[HSE06-D3//r2SCAN+rVV10] SiHMe(OEt)2 adsorbed on hydroxylated α-Al2O3(0001), with 15.3 bridging OH per nm², coverage 0.73 per nm², intact (remark: not checked against measurements): adsorption energy (negative if bound) = -1.17 eV
[ωB97M-V//r2SCAN+rVV10] ZrCl4 on a clean silicon (100) surface, p(2×2) reconstruction with asymmetric (buckled) dimers, coverage 0.85 × 10¹⁴ cm⁻², molecular state (remark: the same calculation in r2SCAN+rVV10 missed its lab check; partly dissociated, with a bond stretched by over 18%; at best metastable, as a reacted form is lower in r2SCAN+rVV10): adsorption energy (negative if bound) = -1.82 eV
[r2SCAN+rVV10//rev-vdW-DF2] surface-bound SiBr2Cl2 on silicon-terminated Mo5Si3(110) (remark: the same calculation in rev-vdW-DF2 missed its lab check): adsorption energy (negative if bound) = -0.50 eV, formation energy (against HCl(g), SiH4(g), HBr(g) and H2(g)) = -3.72 eV
[ωB97M-V//r2SCAN+rVV10] Zr(NEtMe)4 adsorbed on bare anatase TiO2(101), coverage 0.52 × 10¹⁴ cm⁻², molecular state (remark: not checked against measurements; partly dissociated, with a bond stretched by over 18%): adsorption energy (negative if bound) = -3.49 eV
[RPBE-D3//r2SCAN+rVV10] MgCp2 adsorbed on β-Si3N4(0001) with 6.0 F and 6.0 NH per nm², coverage 0.67 per nm², intact (remark: not checked against measurements): adsorption energy (negative if bound) = -0.46 eV
[r2SCAN+rVV10] O2 adsorbed on amorphous SiO2 with 4.1 F per nm², coverage 0.69 per nm², intact (remark: not checked against measurements; one small patch, and a learned potential made the glass; the surface is metastable, as it has a lower form): adsorption energy (negative if bound) = -0.21 eV
[vdW-DF2] HI adsorbed on the clean Rh(111) surface, coverage 1.01 × 10¹⁴ cm⁻², molecular state (remark: the same calculation in r2SCAN+rVV10 missed its lab check; at best metastable, as a reacted form is lower in r2SCAN+rVV10): adsorption energy (negative if bound) = -0.44 eV
[RPBE-D3//r2SCAN+rVV10] SiH4 adsorbed on the hydroxylated monoclinic HfO2 (-111) surface (2.3 terminal OH/nm² and 2.3 bridging OH/nm²), coverage 0.76 × 10¹⁴ cm⁻², molecular state (remark: not checked against measurements): adsorption energy (negative if bound) = -0.11 eV
[rev-vdW-DF2] Ru(dmpd)2 adsorbed on Ru(0001) precovered with 10.1 H per nm², 1.59 nm² cell, dmpd: 2,4-dimethylpentadienyl (remark: this method missed its lab check on clean surfaces; the search may have missed a lower arrangement of the layer): adsorption energy (negative if bound) = -0.70 eV, change in adsorption energy from the clean surface (positive if weaker) = 0.41 eV
[optB88-vdW//rev-vdW-DF2] Al(MeCp)(CH3)2 adsorbed on Al/Sc-terminated Al3Sc(111) (remark: the same calculation in rev-vdW-DF2 missed its lab check; some starts fell apart, so it may be short-lived): adsorption energy (negative if bound) = -1.60 eV, formation energy (against Al(s), CH4(g) and H2(g)) = 5.82 eV
[rev-vdW-DF2] AlBr3 on Mo(111) (remark: this method missed its lab check; some starts fell apart, so it may be short-lived): adsorption energy (negative if bound) = -4.18 eV, formation energy (against Al(s), HBr(g) and H2(g)) = -7.18 eV
[optB88-vdW//rev-vdW-DF2] POF3 adsorbed on Ir(111) precovered with 2.9 PF3 per nm², 1.03 nm² cell (remark: the same calculation in rev-vdW-DF2 missed its lab check on clean surfaces): adsorption energy (negative if bound) = -0.59 eV, change in adsorption energy from the clean surface (positive if weaker) = -0.16 eV
[HSE06-D3//r2SCAN+rVV10] PCl3 adsorbed on the hydrogen-terminated Si0.5Ge0.5(100) surface with a (2×1) dimer reconstruction and a single H on each dimer atom, coverage 0.82 × 10¹⁴ cm⁻², molecular state (remark: not checked against measurements; one random arrangement of the alloy): adsorption energy (negative if bound) = -0.50 eV
[rev-vdW-DF2] SiMe3(OH) adsorbed on bare Co(0001), coverage 1.19 × 10¹⁴ cm⁻², molecular state (remark: the same calculation in r2SCAN+rVV10 missed its lab check): adsorption energy (negative if bound) = -0.71 eV
[r2SCAN+rVV10] pyridine adsorbed on bare TiN(111), ending in Ti, coverage 1.08 per nm², intact (remark: this method missed its lab check; may include a change of the slab's magnetic state; the slab's magnetism is unchecked; the slab's magnetism is probably much exaggerated): adsorption energy (negative if bound) = -4.86 eV
[r2SCAN+rVV10] bare rutile SnO2(110) with atomic H adsorbed, coverage of 0.78 nm⁻² (remark: not checked against measurements; a self-trapped state could be lower; the gap nearly closes, so it's sensitive to the cell and method; depends on the slab's thickness): adsorption energy (negative if bound) = -3.64 eV, adsorption energy (against half a free H2 molecule) = -1.30 eV
[RPA+rSE@PBEsol//r2SCAN+rVV10] AlMe2Cl adsorbed on bare hexagonal La2O3(0001), coverage 0.83 × 10¹⁴ cm⁻², molecular state (remark: not checked against measurements; counts from the monomer, though the vapour can be largely dimers): adsorption energy (negative if bound) = -2.66 eV
[optB88-vdW//rev-vdW-DF2] Ru(tmm)(CO)3 adsorbed on Ru/Si-terminated CsCl-type RuSi(110) precovered with 2.4 tmm per nm², 1.7 nm² cell, tmm: trimethylenemethane (remark: the same calculation in rev-vdW-DF2 missed its lab check on clean surfaces): adsorption energy (negative if bound) = -0.76 eV, change in adsorption energy from the clean surface (positive if weaker) = -0.20 eV
[r2SCAN+rVV10//rev-vdW-DF2] MoF4 on (110)-oriented tetragonal MoSi2 with a mixed Mo/Si terminating layer (remark: the same calculation in rev-vdW-DF2 missed its lab check): adsorption energy (negative if bound) = -4.04 eV, formation energy (against Mo(s), HF(g) and H2(g)) = -4.04 eV